Simulation summary

When the band of the O-H stretch of weakly hydrogen-bonded OH bonded to Si (one mode per cell) at the reacting site before the step O-Hf(C5H5)(OH)2* + H2O → O-Hf(OH)3* + CpH (earlier: HfCp(NMe2)3 binds at O-H and loses NMe2 as HNMe2, then H2O replaces the grafted group's NMe2 with OH, releasing HNMe2 (twice)) on α-cristobalite SiO2(101) with 4.9 single silanols per nm² (1.6 nm² cell) is calculated with GGA-PBEsol (remark: not checked against measurements), the infrared intensity per cell for polarization perpendicular to the surface is 12 km/mol.